Calculated properties

Calculations on Cu6Ge [R-3m] with DFT (r2SCAN) yield a ΔH_f of 0.04 eV/atom. Calculations on TaLiO3 [Pnma] with r²SCANh yield a ΔH_f of -2.85 eV/atom. In experiments on TaLiO3 (hexagonal, R3c), the formation enthalpy is -1419.2 kJ/mol (298 K). With DFT (r2SCAN), we obtain for Al2InN3 [Cmc2_1] (nonmagnetic calculation) a ΔH_f of -1.06 eV/atom. Calculations on In4Ce3Ge [I4/mcm] with r²SCAN+rVV10 yield a ΔH_f of -0.64 eV/atom. Calculations on C15 Os2La [Fd-3m] with r²SCAN+rVV10 yield a ΔH_f of -0.01 eV/atom. With DFT (r2SCAN), we obtain for Al2Ir2La [P4/nmm] a ΔH_f of -0.97 eV/atom. Calculations on Mg2GaCr3S8 [R-3m] with r²SCAN+rVV10 yield a ΔH_f of -1.19 eV/atom. Calculations on BiLa2 [I4/mmm] with DFT (r2SCAN) yield a ΔH_f of -0.92 eV/atom. With DFT (PBEsol), we obtain for PtHfSi [Pnma] a ΔH_f of -1.17 eV/atom. Calculations on ordered ZnSe0.2S0.8 [R3m] with r²SCAN+rVV10 yield a ΔH_f of -0.94 eV/atom. Calculations on YSr2O3 [Immm] with DFT (r2SCAN) yield a ΔH_f of -2.96 eV/atom. Calculations on Bi2CuNi [P-3m1] with DFT (r2SCAN) yield a ΔH_f of 0.06 eV/atom. With DFT (r2SCAN), we obtain for HgMoHf2 [Fm-3m] a ΔH_f of -0.04 eV/atom. Calculations on GaPdSr2 [R3m] with r²SCAN+rVV10 yield a ΔH_f of -0.55 eV/atom. With DFT (PBEsol), we obtain for WGa15Zn8O32 [R-3m] a ΔH_f of -1.80 eV/atom. Calculations on Y6WO12 [R-3] with r²SCAN+rVV10 yield a ΔH_f of -3.68 eV/atom. When it is measured, the formation enthalpy is -6694 kJ/mol.